1. a-In–Ga–Zn–O with cation ratio In:Ga:Zn = 3:1:2, O atom (neighbours Ga at 1.92 Å (which has 5 O), Zn at 2.07 Å (4 O), In at 2.12 Å (4 O), Zn at 2.25 Å (5 O); 3.31 Å from the defect) at an O vacancy (charge 0; the missing O was bonded to 3 In; nearest metals In at 1.9 Å, In at 1.9 Å, In at 2.3 Å, Zn at 3.5 Å and Zn at 3.5 Å), spectral broadening 1 eV, measured ZnO peak used as the energy calibration standard: r2SCAN with a full core hole (remark: such values missed their lab check; a learned potential made the glass) oxygen K-edge XAS onset (0.25 Mb cross-section threshold) 531.34 eV, center of mass of the O K-edge XAS spectrum between 528 and 548 eV 538.23 eV, O K-edge XAS peak position (1st of 4 peaks) 531.8 eV, O K-edge photoabsorption peak location (no. 2 of 4) 535.1 eV, photon energy at the 3rd of 4 O K-edge absorption maxima 539.9 eV, energy of the 4th of 4 peaks in the oxygen K-edge X-ray absorption spectrum 546.4 eV
2. magnesium fluoride (MgF2) (space group P42/mnm, No. 136), rutile type, tensile loading in the [110] direction, transverse and shear stresses relaxed: RPBE (remark: past the first instability in r2SCAN) true tensile stress at 17.5% strain 9.11 GPa
3. gaseous GaMe2(OEt), name: ethoxodimethylgallium: binary-encounter-Bethe (BEB) theory on G0W0 levels//ωB97X-D3(BJ) (remark: this method missed its lab check) peak electron-impact total ionization cross section (TICS) 17.3 Å²
4. Ga-site vacancy close to the Al2O3/In0.5Ga0.5As(001) interface (As-terminated substrate), d = 2.4 Å from interface 2 into In0.5Ga0.5As, bottom As-terminated (001) face of In0.5Ga0.5As facing Al2O3, 4-fold As coordination: TASK (remark: one site in one model; the defect moves or rebonds away from this site; not converged with the cell's size; the same calculation in HSE06 missed its lab check) U_eff (q = +2) -1.87 eV, U_eff (q = +1) 2.38 eV, U_eff (q = 0) -0.51 eV, U_eff (q = -1) 0.71 eV, U_eff (q = -2) -0.78 eV
5. (01-12) surface of InF3, reaction In* + 3 F* + 2 N2H4(g) → In vacancy + InF3(N2H4)2(g) at a top In atom (originally bonded to 6 F), 1.17 nm² surface cell: r2SCAN+rVV10 (remark: not checked against measurements) overall reaction energy per atom removed 2.13 eV
6. ALD surface step MoOCl3* + Al* → MoOCl2* + AlCl* on Mo(110) with 14.3 nm⁻² of preadsorbed Al, surface cell area 1.12 nm²: rev-vdW-DF2 Mo-Cl bond length in the transition state (breaking bond) 3.40 angstrom, forming Cl-Al bond distance at the TS 2.94 angstrom, TS imaginary mode frequency with a frozen slab (absolute value) 72 cm⁻¹, Q_ads^TS (Bader, net) -3.08 e, zero-point vibrational energy correction to the forward reaction barrier -0.04 eV
7. hexagonal lanthanum oxide, Sc replacing La (ScLa), charge -1, spin 1/2, about Cs symmetry, nucleus: La with 7 O at 2.36 to 2.87 Å, 3.8 Å from the atom with the most spin, mean of 2 alike: r2SCAN on HSE06 geometries (remark: hardly checked against measurements for such a metal; the cell is far too small for this state; the orbital term is left out, and may be large; the isotropic part lacks core polarization) isotropic HFCC for lanthanum-139 -6.30 MHz, b(¹³⁹La) (A∥ = a_iso + 2b) 3.42 MHz
8. amorphous HfO2 bearing 6.7 OH groups per square nanometer, surface Hf atom (bonded to 7 O and H; 3.7 Å below the adsorbate-free surface's top heavy atom) beside intact adsorbed AlHMe2, at a coverage of 0.84/nm²: r2SCAN on r2SCAN+rVV10 geometries (remark: one small patch, and a learned potential made the glass) initial-state Bader charge of Hf (no core hole) 2.61 e, net Bader charge of the core-ionized hafnium atom, core-hole charge included 2.71 e
9. perovskite BaTiO3 with 1 La for Ba and 1 Na for Ba in 8 formula units, lowest arrangement found, stress-free, space group Cm: PBEsol (remark: not checked against measurements) lowest zone-centre optical mode frequency (40-atom cell, LO–TO splitting neglected) 75 cm⁻¹, maximum zone-center optical frequency ω_max for the 40-atom cell excluding LO-TO splitting 788 cm⁻¹
10. H-terminated Ge(001)-(2×1) except at the reaction site, reaction SnH3* + H* → SnH2* + H2(g) (elimination from an adsorbed fragment; the group's H leaves with the other site's H) at neighbouring atoms of two dimers in one row (Ge-SnH3 and Ge-H), 2.56 nm² surface cell: transition-state theory on rev-vdW-DF2//r2SCAN+rVV10 (remark: not checked against measurements) log10 of k in 1/s for the activated step at a temperature of 300 °C 1.0, log10 of k in 1/s for the activated step at a temperature of 400 °C 3.0, log10 of k in 1/s for the activated step at a temperature of 500 °C 4.6
11. β-Si3N4(0001) with 6.0 NH2 and 6.0 NH per nm², etch step (*N)2(*NH)SiF + HF(g) + H2O(g) → (*N)2SiF2···*NH2 + H2O(g) (HF adding across the Si-N back bond (to *NH), with H2O as the proton's relay; biaxially strained by -2%), 1.44 nm² cell: HSE06-D3(BJ)//r2SCAN+rVV10 with a ωB97M-V cluster correction (remark: not checked against measurements) energy change on co-adsorbing the two unreacted molecules (negative means bound) -1.25 eV
12. luzonite Ga0.75Al0.25As, Au interstitial (Au_i), atomically ordered alloy: DD-RSH-CAM (remark: a lower state may be missing; spin-orbit coupling matters here, and is left out; less sure for a partly filled d or f shell; this method missed its lab check) (+1/-1) level relative to the valence band maximum 1.32 eV, (+1/-1) level's depth below the conduction band minimum 0.57 eV
13. the reaction CH3CH2CH* → CH3CH2C* + H* on Al-terminated D023-ZrAl3(110): RPBE//rev-vdW-DF2 (remark: not checked against measurements) reaction energy with each species adsorbed separately 0.72 eV
14. amorphous InZnO_x (In/Zn = 1/2), O atom (of a hydroxyl; neighbours Zn at 2.03 Å (which has 5 O), Zn at 2.05 Å (4 O), In at 2.26 Å (6 O); H at 0.969 Å; 0.97 Å from the defect) at interstitial H (charge +1; as a hydroxyl; nearest metals Zn at 2.4 Å, Zn at 2.4 Å, Zn at 2.5 Å, Zn at 2.6 Å and In at 2.8 Å): r2SCAN with a full core hole (remark: such values missed their lab check; a learned potential made the glass) shift in the O K-edge absorption threshold with respect to the same atom without the defect 1.33 eV, O K-edge NEXAFS centroid shift referenced to the same atom without the defect 0.82 eV
15. purple plague (AuAl2) (space group Fm-3m, No. 225), free-standing (111) slab, 0.69 nm thick,, 6 atomic planes, Al termination top and bottom, bulk-truncated d_12(Al–Au) = 0.87 Å, 300 K, I ∥ [10-1]: PBEsol on rescaled r2SCAN geometries (remark: not checked against measurements) width-normalised Sharvin conductance G_Sh/W 7.51 G₀/nm, area-normalized ballistic conductance 0.840 ×10¹⁵ S/m², ballistic conductance per unit area relative to bulk 1.17, conductivity relative to bulk at the same constant relaxation time 0.766
16. gaseous V(OMe)3, name: trimethoxovanadium: ωB97M-V//ωB97X-D3(BJ) (remark: not checked against measurements; unsure, as CCSD(T) disagrees) IE_v 7.60 eV, adiabatic IP 6.75 eV
17. cubic yttrium oxide, Fe replacing Y (FeY), charge -1, spin 2, on the Y site with 6 O at a mean 2.28 Å, about Ci symmetry, nucleus: O with 3 Y at 2.22 to 2.28 Å and 1 Fe at 2.30 Å, 2.3 Å from the atom with the most spin, mean of 4 alike: PBEsol on HSE06 geometries ¹⁷O hyperfine coupling (A_xx + A_yy + A_zz)/3 -7.13 MHz, anisotropic ¹⁷O hyperfine coupling constant b (A∥ = a + 2b) -1.66 MHz, electric quadrupole interaction constant eQV_zz/h of O-17 -2.01 MHz, net unpaired spin inside the atomic Voronoi polyhedron 0.050 electrons
18. bare C54-TiSi2(001), surface Ti atom (bonded to H and 8 Si; level with the adsorbate-free surface's top heavy atom) beside intact adsorbed SiH(NMe2)3, coverage 0.64 per nm²: PBEsol ΔSCF on r2SCAN+rVV10 geometries (remark: its lab check passed, but had no case like this; the thin slab distorts; the surface is metastable, as it has a lower form) Ti 2p3/2 relative binding energy (substrate line set to zero) 0.43 eV
19. magnesium oxide (MgO) (space group Fm-3m, No. 225), oxygen recoil atom, single 42.8 eV recoil event, 6 Mg nearest neighbours, 184-atom supercell at 0 K, initial velocity ~3° from [211] and 33° from the vector to one of those neighbours, aimed to miss the Mg atom 1.8 Å ahead by 1.1 Å: r2SCAN molecular dynamics number of surviving Mg vacancies 0.00, number of surviving O vacancies 1, number of displaced atoms remaining (interstitial, off-site or antisite) 2, number of same-species replacements 0.00, final PKA distance d_final from its starting site 3.1 angstrom
20. a-In–Ga–Zn–O with cation ratio In:Ga:Zn = 4:1:1, Zn atom (bonded to 4 O at 1.92 to 2.07 Å), melt-quench model no. 7, without defects: r2SCAN (remark: such values missed their lab check; a learned potential made the glass) C_Q (e²qQ/h) of ⁶⁷Zn 19.6 MHz, electric field gradient asymmetry parameter 0.75
21. SiH3SiH2 adsorbed on Ir(211) precovered with 3.7 Si per nm², 1.09 nm² cell: rev-vdW-DF2 (remark: a pose with a barely broken bond is lower; an adsorbed state may be short-lived) minimum Si(ads)-Si(surf) bond distance 2.35 angstrom, longest Si-H bond length in the adsorbate 1.50 angstrom, Si-Si bond length of the adsorbed species 2.35 angstrom
22. amorphous InGaO_x (In/Ga = 3/1), In atom (bonded to 5 O at 2.06 to 2.18 Å), melt-quench model no. 8, without defects: HSE06 on r2SCAN geometries (remark: such values missed their lab check, which had only other elements; a learned potential made the glass) ¹¹⁵In quadrupolar coupling constant C_Q 275 MHz
23. SiF3–OSi(OH)F2 + H2O (aqueous Si–O cleavage, SiO2 cluster model), associative pathway in pure water, 3 extra explicit H2O: PBE0-D3(BJ)/SMD//B3LYP-D4 (remark: this method missed its lab check) Gibbs free energy change from the separated reactants to the product complex at 25 °C -3.8 kJ/mol
24. α-cristobalite SiO2(101) with 4.9 single silanols per nm², reaction O-Ni(iPr-amd)* + H2 → O-NiH* + HiPr-amd (co-reactant's ligand exchange; following O-H* + Ni(iPr-amd)2 → O-Ni(iPr-amd)* + HiPr-amd; the grafted Ni is bonded to one O and one OH of the surface; iPr-amd = N,N'-diisopropylacetamidinato), 1.63 nm² cell: r2SCAN+rVV10 (remark: not checked against measurements; the reference surface isn't in its lowest form; the reference surface relaxed to a lower form; the surface has already gained unpaired spins) E_ads before reaction (negative = bound) -0.25 eV
25. 4H-silicon carbide, complex formed by Sc replacing Si and the O interstitial (Sc_Si–O_i), 4H polytype, charge +1, C1 but nearly Cs symmetry, local vibrational mode: the 2nd highest of 2, mostly of atoms other than the defect's O: r2SCAN (remark: the ground state's spin is unsure; may lie within the host's longitudinal optical band) wave number within the harmonic approximation 968 cm⁻¹
26. the reaction Hf(N(CH3)2)3(NH3)(Cp)* → Hf(N(CH3)2)3(Cp)* + NH3* on Hf/N-terminated HfN(100): RPBE//rev-vdW-DF2 activation energy from the adsorbed reactant 0.27 eV
27. diamond cubic silicon (space group Fd-3m, No. 227), complex formed by a substitutional C atom and a substitutional Te atom (CSi–TeSi), global-minimum configuration found for each charge state: DD-r2SCAN lowest eigenvalue of the elastic dipole tensor in charge state 0 (positive for lattice expansion) -11.0 eV, intermediate principal elastic dipole component, charge 0 (sign convention: positive = expansive) -11.0 eV, largest principal value of the elastic dipole tensor in charge state 0 (positive for lattice expansion) 8.8 eV
28. the reaction Rh(acac)(CO)2* → Rh(CH3C(O)CHC(CH2)O)(CO)2* + H* on Rh(211) precovered with 1.7 acac per nm², 1.78 nm² cell, acac: acetylacetonate: r2SCAN+rVV10//rev-vdW-DF2 (remark: the same calculation in rev-vdW-DF2 missed its lab check on clean surfaces' barriers; any barrier to entering the layer is left out; the slab's lower magnetic state isn't used) apparent activation barrier, referenced to the gas-phase reactant -2.71 eV
29. wurtzite aluminum nitride, Zn replacing Al (ZnAl), charge +1, spin 1, about Cs symmetry, nucleus: N with 4 Al at 1.88 to 1.91 Å, 2.98 Å from the atom with the most spin, mean of 3 alike: HSE06 integrated p spin density inside the atomic PAW sphere 0.036 electrons
30. W(110), with half a layer of O in threefold hollows (2×1), S atom (in C2H5S; bonded to C, and to 3 W of the surface) of reacted EtSH (split into C2H5S (on W) and H (on W)), coverage 0.88 per nm²: RPBE ΔSCF on r2SCAN+rVV10 geometries (remark: not checked against measurements; other products may be lower) core-level S 2p3/2 binding-energy shift (relative to S bonded to H and C in gaseous EtSH, after adding the adsorbate-free surface's work function) -1.73 eV
31. Cl-atom-loss DEA pathway of gaseous NbCl5(py), e⁻ + NbCl5(py) → NbCl4(py)⁻ + Cl, py: pyridine: B2GP-PLYP-D3(BJ)//ωB97X-D3(BJ) (remark: not checked against measurements) 0 K thermochemical threshold energy 1.00 eV
32. a-In–Ga–Zn–O with cation ratio In:Ga:Zn = 10:1:1, In atom (bonded to 5 O; 3.85 Å from the defect) at interstitial H (charge -1; as a hydroxyl; nearest metals In at 2.4 Å, In at 2.7 Å, In at 2.8 Å, Ga at 2.9 Å and In at 3.4 Å): r2SCAN (remark: not checked against measurements; a learned potential made the glass; the structure isn't a minimum in HSE06; it may ionize in a larger cell; metals trap two of the electrons, and in HSE06 such forms are almost never as stable as charge +1; includes a lasting rearrangement of the glass; without the cell's charged background, about 0.2 eV higher per unit of positive charge; with the core hole its sign may differ) initial-state In 1s binding energy relative to the average for indium in the defect-free film 0.56 eV, initial-state chemical shift of the In 1s XPS binding energy from the same atom's defect-free value 0.16 eV